Mn6Rh5Al [#65] by r2SCAN => modulus of rigidity (G) 89 GPa, Young's modulus E 225 GPa
TcAlSi [I4mm] by r2SCAN => modulus of rigidity (G) 168 GPa, Young's modulus E 396 GPa
Cu3Al4 [Ia-3d] by r2SCAN => modulus of rigidity (G) 60 GPa, Young's modulus E 155 GPa
Y2Cu2Ag [#65] by r2SCAN+rVV10 => modulus of rigidity (G) 23 GPa, Young's modulus E 63 GPa
V2IrC [P63/mmc] by r2SCAN => modulus of rigidity (G) 159 GPa, Young's modulus E 404 GPa
Ag16Zn8Sn7VTe8S24 [#8] by r2SCAN+rVV10 => modulus of rigidity (G) 16 GPa, Young's modulus E 45 GPa
YCr(BO3)2 [#148] by r2SCAN+U => modulus of rigidity (G) 78 GPa, Young's modulus E 205 GPa
K4Zr5O12 [#164] by r2SCAN+rVV10 => modulus of rigidity (G) 61 GPa, Young's modulus E 160 GPa
Mg4Mo2O9 [#15] by r2SCAN+U => modulus of rigidity (G) 72 GPa, Young's modulus E 188 GPa
ScTi2N2 [#12] by r2SCAN => modulus of rigidity (G) 132 GPa, Young's modulus E 319 GPa
Ti3GaO [#63] by LDA => modulus of rigidity (G) 83 GPa, Young's modulus E 214 GPa
Sc2CoAgSn2 [#156] by r2SCAN+rVV10 => modulus of rigidity (G) 45 GPa, Young's modulus E 115 GPa